First-principles data

With r2SCAN+rVV10, we obtain for I3PbTl in Cmcm an elastic constant (C44) of 2.3 GPa, an elastic constant (C55) of 8.5 GPa and an elastic constant (C66) of 14.9 GPa.
Calculations on Au2Ba2P in C2/m with r2SCAN+rVV10 yield a permittivity at 633 nm (ε1) of 6.1 and a permittivity at 633 nm (ε2) of 12.
Calculations on RbKPoSe4 in Cm with r2SCAN+rVV10 yield an electrons per atom (filled shells, Se 4p) of 4.5 and a band centre from the valence band top (filled shells, Se 4p) of -2.56 eV.
Calculations on CaCl5HgK in C2/c with r2SCAN+rVV10 yield a volume of 29.7 Å³/atom.
Calculations on BaPdF4 in Fddd with r2SCAN yield a formation energy of -2.75 eV/atom.
Calculations on Au3Ca2Sn5 in Cmc2_1 with r2SCAN yield a mean Bader basin volume (Ca) of 14.7 Å³, a mean Bader basin volume (Au) of 27.7 Å³ and a mean Bader basin volume (Sn) of 26.0 Å³.
With r2SCAN+rVV10, we obtain for CeNpSe4Tl2 in P2/m a hole mass (along b) of 25 m_e.
With r2SCAN+U+rVV10, we obtain for K2Fe2O(C2O4)2Cl2·4H2O in Fdd2 a net magnetic moment of 0.00 μB/atom.
With r2SCAN, we obtain for Sr2IrN2 in I4/mmm a field gradient Vzz (Sr) of 2.65 ×10²¹ V/m², a field gradient's asymmetry (Sr) of 0.00, a quadrupole coupling size (Sr) of 19.5 MHz, a highest NQR line (Sr) of 3.25 MHz, a field gradient Vzz (N) of -6.03 ×10²¹ V/m² and a field gradient's asymmetry (N) of 0.00.
With r2SCAN+rVV10, we obtain for BaMnPb2Se4 in Cmcm a field gradient Vzz (Ba) of -3.24 ×10²¹ V/m², a field gradient's asymmetry (Ba) of 0.96, a quadrupole coupling size (Ba) of 18.5 MHz, a highest NQR line (Ba) of 10.6 MHz, a field gradient Vzz (Pb) of 7.91 ×10²¹ V/m² and a field gradient's asymmetry (Pb) of 0.19.
Calculations on Cs3Cu2KP2 in Pm with r2SCAN+rVV10 yield a mean Bader charge (Cs) of 0.67 e, a mean Bader charge (K) of 0.76 e, a mean Bader charge (Cu) of -0.08 e and a mean Bader charge (P) of -1.31 e.
With r2SCAN, we obtain for O3Rh2(II) a bulk over shear modulus of 2.13, a longitudinal sound speed of 7.18 km/s, a transverse sound speed of 3.86 km/s, a mean sound speed of 4.31 km/s, a Debye temperature of 592 K and a minimum lattice thermal conductivity of 1.8 W/(m K).